Task: estimate the PBEsol result for LaNdBiO2 (P4/mmm).
Answer: total magnetic moment per atom 0.62 μB per atom